DFT results

crystal & symmetry & system & experimental value & method & remark & result \\
\hline
LiLuPdSn & F-43m & - & - & LDA & doubtful & mean electronic relative permittivity 20.41; long-wavelength refractive index (mean over directions) 4.518 \\
RbMg₄Sb₃ & P4/mmm & under 2 GPa pressure & - & GGA-PBEsol & doubtful & mean electronic relative permittivity 9.840; long-wavelength refractive index (mean over directions) 3.137 \\
CaAlGaTe₄ & Ama2 & - & - & GGA-PBEsol & doubtful & mean electronic relative permittivity 9.855; long-wavelength refractive index (mean over directions) 3.139 \\
Ga₃AlP₂As₂ & P3m1 & +1.6% strain applied along the [11̄00] axis & - & r²SCAN+D3(BJ)-ATM & doubtful & mean electronic relative permittivity 9.546; long-wavelength refractive index (mean over directions) 3.090 \\
MgCu₂HfTe₄ & I4̄2m & biaxially strained by -3% in the (001) plane & - & r²SCAN & doubtful & mean electronic relative permittivity 8.920; long-wavelength refractive index (mean over directions) 2.987 \\
Ba₂ZnTeO₆ & Fm3̄m & - & - & GGA-PBEsol & doubtful & mean electronic relative permittivity 4.954; long-wavelength refractive index (mean over directions) 2.226 \\
Sb₂TlO₄F & C2/m & - & - & GGA-PBEsol & doubtful & mean electronic relative permittivity 6.873; long-wavelength refractive index (mean over directions) 2.622 \\
Y₂Sc₂GaN₅ & Immm & - & - & GGA-PBEsol & doubtful & mean electronic relative permittivity 11.15; long-wavelength refractive index (mean over directions) 3.339 \\
Ga₃AlPAs₃ & Pmm2 & +0.75% strain applied along the [010] axis & - & r²SCAN+D3(BJ) & - & mean electronic relative permittivity 10.16; long-wavelength refractive index (mean over directions) 3.188 \\
Ba₃Sc₄O₉ & R3̄m & - & - & GGA-PBEsol & - & mean electronic relative permittivity 4.768; long-wavelength refractive index (mean over directions) 2.183; birefringence (extraordinary less ordinary index) 0.069 \\
Li₂AcBS₄ & I4̄2m & - & - & r²SCAN & - & mean electronic relative permittivity 5.242; long-wavelength refractive index (mean over directions) 2.289; birefringence (extraordinary less ordinary index) 0.046 \\
Be₂SiGeP₃Sb & P1 & - & - & GGA-PBEsol & doubtful & mean electronic relative permittivity 12.20; long-wavelength refractive index (mean over directions) 3.493 \\
Ca2LaNbO6 & R3 & +1% biaxial strain in the (0001) plane & - & GAM & - & mean electronic relative permittivity 4.455; long-wavelength refractive index (mean over directions) 2.111; birefringence (extraordinary less ordinary index) -0.065 \\
Cu₄TiTeS₃ & Cm & - & - & GGA-PBEsol & - & mean electronic relative permittivity 11.34; long-wavelength refractive index (mean over directions) 3.368 \\
CsGeTeS₂ & P1 & - & - & r²SCAN+D3(BJ)-ATM & - & mean electronic relative permittivity 4.982; long-wavelength refractive index (mean over directions) 2.232 \\
bismuth telluride & R3̄c & - & Bi2Te3 (R-3m): electronic permittivity = 50 (along c), refractive index = 9.2 & GGA-PBEsol & doubtful & mean electronic relative permittivity 26.55; long-wavelength refractive index (mean over directions) 5.153 \\